Simulation summary

transition-state theory on optB88-vdW//r²SCAN+rVV10 (no better than guessing on published processes) gives the initial uptake of tetrakis(dimethylamido)hafnium after the inhibitor (dimethylamino)trimethylsilane (100 Pa; a full layer wherever it stays) on TiN(111), with a full layer of NH in the places of the next N versus amorphous HfO2 with 6.7 OH per nm² (partial pressure of the precursor: 10 Pa) (remark: r2SCAN+rVV10 missed its lab check on sticking probabilities; first steps on ideal surfaces, not a film's selectivity; one patch of a glass that a learned potential made; the limits are for a further step that takes 1 s or no time; this approach missed its lab check on selectivity; uptake on HfO2 is rough) a lower limit of log10 of the uptake rate on NH-covered TiN over that on HfO2 (150 °C) of -5.2, a lower limit of log10 of the uptake rate on NH-covered TiN over that on HfO2 (250 °C) of -3.8, a upper limit of log10 of the uptake rate on NH-covered TiN over that on HfO2 (150 °C) of 7.7 and a upper limit of log10 of the uptake rate on NH-covered TiN over that on HfO2 (250 °C) of 6.5.